amorphous SiO₂ with a methylated surface, used as a model of SiOCH, having 2.8 Si-CH₃ and 1.4 OH per square nanometer, tricarbonyl(trimethylenemethane)ruthenium adsorbed on a full inhibitor layer of (3-aminopropyl)triethoxysilane (bound by APTES + H* → SiC7H18NO2* + C2H6O; 0.7 per nm²), 1.45 nm² cell / r2SCAN+rVV10 (remark: one patch of a glass that a learned potential made; the slab may have a lower form) / shortest distance from the molecule's O to an inhibitor's H: 2.41 Å / height of the precursor's Ru above the undisturbed layer's top heavy atom: -0.6 Å / net Bader charge of the adsorbed molecule: -0.01 e
amorphous HfO2 with 6.7 OH per nm², reaction O-H* + HfCl4 → O-HfCl3* + HCl at a full inhibitor layer of 1,3-dimethylimidazol-2-ylidene (bound by IMe + H* → C5H9N2*; 0.8 per nm²), 1.19 nm² cell, gas at 10 Pa / transition-state theory on r2SCAN+rVV10 (remark: not checked against measurements; from a constrained structure, not a true saddle; one patch of a glass that a learned potential made; the products lie above the transition state; with estimated vibrations) / Arrhenius activation energy of the reaction from the adsorbed state (250 °C): 1.41 eV / log10 of the prefactor of the reaction from the adsorbed state in s⁻¹ (250 °C): 13.1 / log10 of the rate constant of the reaction from the adsorbed state in s⁻¹ (250 °C): -0.5 / log10 of the reaction probability per collision (250 °C): 0.0
clean TiN(100), reaction [C12H28NSi]* + Ru(EtCp)2 → EtCp* + [C12H28NSi]Ru(EtCp)* (Ru(EtCp)2 = bis(ethylcyclopentadienyl)ruthenium) at a full inhibitor layer of (dimethylamino)dimethyl(octyl)silane (bound by SiMe2(nOct)(NMe2) → SiC12H28N* + ½ H2; 1.1 per nm²), 1.78 nm² cell, gas at 10 Pa / transition-state theory on r2SCAN+rVV10 (remark: not checked against measurements; from a constrained structure, not a true saddle; its electronic state is in doubt; with estimated vibrations) / log10 of the prefactor of the reaction from the adsorbed state in s⁻¹ (250 °C): 13.5 / log10 of the rate constant of the reaction from the adsorbed state in s⁻¹ (250 °C): -37.6
clean (110) facet of W, reaction Mo(NtBu)2(NMe2)2 → Mo(NtBu)2(NMe2)* + NMe2* (Mo(NtBu)2(NMe2)2 = bis(tert-butylimido)bis(dimethylamido)molybdenum) at a full inhibitor layer of aniline (bound by aniline → C6H6N* + ½ H2; 2.7 per nm²), 1.48 nm² cell, gas at 10 Pa / transition-state theory on r2SCAN+rVV10 (remark: not checked against measurements; with estimated vibrations) / log10 of the net rate per site in s⁻¹, ignoring competing reactions (150 °C): -23.9 / log10 of the net rate per site in s⁻¹, ignoring competing reactions (250 °C): -20.6 / log10 of the net rate per site in s⁻¹, ignoring competing reactions (350 °C): -18.3
clean (111) facet of Cu, (2,4-dimethylpentadienyl)(ethylcyclopentadienyl)ruthenium adsorbed on a full inhibitor layer of acetylacetone (enol) (bound by Hacac → C5H7O2* + ½ H2; 2.7 per nm²), 1.48 nm² cell, gas at 10 Pa / transition-state theory on r2SCAN+rVV10 (remark: not checked against measurements; with estimated vibrations) / log10 of the equilibrium fractional coverage by the intact molecule, ignoring reactions (250 °C): -8.9